Calculated properties

Crystal  Symmetry  System  Theory  Remark  Result
SrTaBiO6  P312  -  mBJ  -  calculated E_g (direct) 3.099 eV
CaCo₂Ga₂  I4/mmm  -  HSE06  -  formation energy from the elements 0.0 eV/atom
WMo₂TaO₈  P2/m  -  PBEsol  -  average DOS within approximately ±0.4 eV of the Fermi level 0.418 states/eV per atom
AuAg₄  Immm  -  HSE06  -  formation energy from the elements 0.0 eV/atom
Mn₃ZnGe₂  P6/mmm  using the Mn₃SnGe₂ cell parameters  PBEsol+SOC  -  magnetization M 1.1 μB/atom
Sr4Ni3AuIn4  Pm  -  MACE-MPA-0 (machine-learned potential)  -  modulus of rigidity (Hill average) 20.80 GPa; isotropic Young's modulus in the Voigt–Reuss–Hill (VRH) scheme 53.72 GPa; ν_VRH 0.291; polycrystalline P-wave velocity 3.269 km/s; transverse sound velocity v_t of the polycrystalline aggregate 1.774 km/s; θ_D from elastic constants 202.2 K
SrFeBi2O6  R3  +1% uniaxial strain along [0001]  MS1  -  magnetization M 0.4 μB/atom
TlGaF₆  R-3  biaxially strained by +3% in the (0001) plane, cell otherwise fixed  QSGW  -  calculated E_g (direct) 8.187 eV
WTi2IrO8  Cmm2  -  WC  -  average DOS within approximately ±0.4 eV of the Fermi level 0.243 states/eV per atom
1T-VSeS  P3m1  -  rev-vdW-DF2  -  atomic volume 18 Å^3/atom
HfZrB  P2₁/m  ordered, space group P21/m, 54% unlike pairs  optB88-vdW  doubtful: it includes the strain energy of another functional's geometry  ΔE relative to the P2/m configuration 1.792 meV atom⁻¹
H₂V₂O₅  C2/m  biaxially strained by +2.4% in the (001) plane, cell otherwise fixed  PBEsol  -  average DOS within approximately ±0.2 eV of the Fermi level 0.340 states/eV per atom; spin polarisation of the electronic states near the Fermi level 99.64 %; highest spin magnetic moment among all atomic sites 1.011 μB; elastic strain energy 9.620 meV atom⁻¹; average of the two in-plane principal stresses (tension taken as positive) 7.356 GPa